Simulation summary

* CH3CH* → CH2CH* + H* on Ru(0001): harmonic transition-state theory on optB88-vdW//rev-vdW-DF2 (remark: the same calculation in rev-vdW-DF2 missed its lab check on barriers) log10(k_1/s⁻¹), forward step, T = 200 °C 9.3, log10(k_1/s⁻¹), forward step, T = 300 °C 9.9, log10(k_1/s⁻¹), forward step, T = 400 °C 10.3, log10 of the site-normalized backward rate constant in s⁻¹ at unit coverages, 300 °C 7.5
* non-crystalline InGaZnO4, Zn atom (bonded to 3 O; to 4 O without the defect; 1.61 Å from the defect) at an O vacancy (charge 0; the missing O was bonded to 1 In and 3 Zn; nearest metals Zn at 1.6 Å, Zn at 1.8 Å, In at 1.9 Å, Zn at 2.5 Å and Ga at 3.3 Å): r²SCAN (remark: not checked against measurements; a learned potential made the glass; with the core hole its sign may differ) initial-state chemical shift of the Zn 1s binding energy from its mean in the defect-free film 0.60 eV, Zn 1s binding energy shift in the initial-state approximation, relative to the same atom without the defect 1.03 eV